DFT results

Q: What does PBEsol give for In3N8Sc4Y in P2/m, no. 10?
A: The calculated widest gap near the Fermi level is 1.020 eV and the calculated gap between filled and empty levels is 1.020 eV.

Q: What does r²SCAN give for neutral scandium on the iron site (Sc_{Fe}) in Al8Fe4Sc in I4/mmm, no. 139 (26-atom host supercell)?
A: The mean outward shift of the defect site's first shell of neighbours is 0.110 Å and the largest shift of a host atom is 0.140 Å.

Q: What does PBEsol give for the (101) face of AlHf5Pb2 in I4/mcm, no. 140 (thickness t = 9.8 Å)?
A: The surface energy is 1.71 J/m².

Q: What does r2SCAN+rVV10 give for Al2In3Ti3 in P-62m, no. 189?
A: The calculated band gap is 0.00 eV.

Q: What does MACE-MPA-0+D3(BJ) (machine-learned potential) give for RbK2OsO4 in I-4m2?
A: The formation energy is -1.57 eV per atom.

Task: estimate the r²SCAN result for Co4TaZr in F-43m, no. 216.
Answer: spin polarisation near the Fermi level 3.64 % and largest spin moment on one atom 1.388 μB

Q: What does r²SCAN give for aluminum on the cobalt site (Al_{Co}) (5-fold site) in Co2Ge2Y in Cmme, no. 67 (1 in every 12 substituted)?
A: The density of states within about 0.4 eV of the Fermi level is 0.603 states/eV per atom.

Q: What does r2SCAN+D3(BJ) give for a neutral yttrium monovacancy (V_{Y}) in CuSe7SiY3 in P6_3, no. 173 (24-atom cell, chemical potentials of the pure elements)?
A: The formation energy is 8.02 eV.

Task: estimate the r²SCAN result for the (10-11) surface of KSnF3 in R-3 (16.0 Å film).
Answer: surface energy 0.28 J/m²

Q: What does BEEF-vdW give for Cu2Ni7 in P-62m, no. 189 (remark: doubtful: it includes the strain energy of another functional's geometry)?
A: The formation energy is 0.11 eV per atom.

Q: What does vdW-DF-C09 give for IrNiCu2Ag3 in Cm (remark: doubtful: it includes the strain energy of another functional's geometry)?
A: The energy of mixing from IrNiCu5 and IrNiAg5 in the Cm structure is 68.90 meV/atom.

Q: What does HSE06 give for the (100) surface of Y3Fe2B2N3 in I4/mmm (5.1 Å film) (remark: doubtful)?
A: The work function is 3.28 eV.

Q: What does PBEsol give for NbO7SbSr2 in Cm, no. 8 (remark: doubtful)?
A: The electron effective mass is 0.74 electron masses.

Task: estimate the SevenNet-l3i5 (machine-learned potential) result for Hf2InRh2 in P4/mbm, no. 127.
Answer: volume 18.7 Å³ per atom

Task: estimate the r2SCAN+SOC result for the (110) face of MgZn2Zr in P4/mmm, no. 123 (thickness t = 8.7 Å).
Answer: calculated band gap 0.00 eV

Task: estimate the HSE06 result for the (11-20) surface of MnPdS2 in R-3m (6.2 Å film).
Answer: density of states within about 0.2 eV of the Fermi level 0.279 states/eV per atom, spin polarisation near the Fermi level 68.78 % and largest spin moment on one atom 4.057 μB

Task: estimate the HSE06 result for Al4IIn4S7 in Cm, no. 8 (far configuration) (remark: doubtful: it includes the strain energy of another functional's geometry).
Answer: interaction energy of the pair (negative for attraction) 0.333 eV

Q: What does PBEsol give for a (10-11) film of AlB2 (about 10 Å thick, with Mn for the outermost Al)?
A: The magnetic moment is 0.40 μB per atom.

Task: estimate the r²SCAN result for bromine on the oxygen site (Br_{O}) (site 2 of 2) in Ba2O3Sr in Immm, no. 71 (with 6.67% bromine).
Answer: lattice constant a 3.857 Å, lattice constant b 5.503 Å, lattice constant c 11.70 Å, mean distance from the doped site to its 6 nearest neighbours 3.037 Å and change in volume per atom 4.001 %

Task: estimate the PET-OMat-S (machine-learned potential) result for the (001) face of GeMnSc in P4/nmm, no. 129 (thickness t = 6.7 Å).
Answer: surface energy 0.71 J/m²

Task: estimate the MS1 result for germanium on the aluminum site (Ge_{Al}) (site 4 of 6) in Al12Co7 in P-1, no. 2 (1 in every 24 substituted).
Answer: density of states within about 0.4 eV of the Fermi level 0.452 states/eV per atom

Q: What does PBEsol give for the (10-11) face of hexagonal O3Y2 in P-3m1, no. 164 (thickness t = 5.5 Å)?
A: The ionization energy is 2.87 eV.

Task: estimate the r²SCAN result for Co3Cr2Ir3 in Fmmm, no. 69 (remark: doubtful).
Answer: volume 12.8 Å³ per atom

Task: estimate the HSE06 result for the (10-11) surface of Li2BaCd2Ge2 in R-3m (11.7 Å film) (remark: doubtful: this k-mesh is coarse for a metal).
Answer: work function 3.34 eV